| formula | space group | system | theory | remark | result |
|---|---|---|---|---|---|
| α-cristobalite-like carbon dioxide | - | -2.4% (001) biaxial strain | DFT (PBEsol) | - | hole effective mass (harmonic mean over directions) 1.399 m_e; E_strained − E_unstrained 10.22 meV per atom; mean in-plane normal stress in the tension-positive convention -8.664 GPa |
| RbSn2P3O12 | R-3 | +1.6% uniaxial strain along [0001] | r2SCAN meta-GGA | doubtful | hole effective mass (harmonic mean over directions) 9.242 m_e |